Computed values

When C in place of one Ti atom 0.2 Å below the TiN(100) surface (C relaxes off the site) is calculated with rev-vdW-DF2 (remark: this method missed its lab check on pure metals; a host atom moved far off its site), the E_sub (C from CH4(g) − 2 H2(g), Ti to Ti(s)) is 6.53 eV.
We ran DD-PBE0 on HSE06 geometries on P(N) in w-AlN (charge +3, spin 1/2, about C1 symmetry, nucleus: Al with 4 N at 1.87 to 2.01 Å, 3.06 Å from the atom with the most spin) (remark: a lower, rearranged state exists; the isotropic part lacks core polarization) and found that its isotropic ²⁷Al HFCC is 12.5 MHz and its ²⁷Al anisotropic hyperfine constant b (A∥ = a + 2b) is 1.76 MHz.